DFT results

orthorhombic Rh₃Be₅ (No. 65) | r2SCAN | reflectivity for light of wavelength 450 nm 51 % | reflectivity for light of wavelength 550 nm 52 % | reflectivity for light of wavelength 633 nm 56 % | reflectivity for light of wavelength 650 nm 56 %